DFT results

Calculations on TiIrCu2 [P4/nmm, No. 129] with optPBE-vdW yield a density of states within about 0.2 eV of the Fermi energy of 0.674 states/eV per atom.

Calculations on Ca3Hf2O7 [I4/mmm, No. 139] with revTPSS yield a calculated Eg (direct) of 3.953 eV.

With DFT-HSE06, we obtain for PbSiAs2 [I-42d] a lowest zone-center optical phonon frequency (negative if imaginary) of 32.12 1/cm.

Calculations on Sc3Si [P6_3/mmc, No. 194] with r2SCAN+rVV10 yield a volume of 19.7 A^3/atom.

With DFT-PBEsol, we obtain for Nb4InGa [C2/m] (remark: without LO-TO splitting) a maximum zone-center phonon frequency (no LO-TO splitting) of 224 1/cm.

With DFT-r2SCAN, we obtain for HfMoSi [Ima2] a volume of 16.3 A^3/atom.

With AM05, we obtain for MgInAlO4 [R3m, No. 160] (+3% uniaxial strain along [0001]) a calculated band-gap energy of 2.52 eV.

Calculations on Ba3HgN2O [P4/mmm] with OFR2 (remark: doubtful: the gap is so narrow that the bands may be inverted) yield an effective mass of electrons of 0.39 m_e.

With DFT-PBEsol, we obtain for Hf3TiZr4N2 [Fmmm] a volume of 17.5 A^3/atom.

Calculations on InAlN2 [P3m1, No. 156] (at 4 GPa) with PET-OMAD-S (machine-learned potential) yield a volume of 12.6 A^3/atom.

Calculations on Mn3Fe5 [R32, No. 155] with DFT-r2SCAN yield a volume of 13.2 A^3/atom.

Calculations on Cs2SrMgI2Br4 [I4/mmm, No. 139] with DFT-PBEsol (remark: without LO-TO splitting) yield a maximum zone-center phonon frequency (no LO-TO splitting) of 236 1/cm.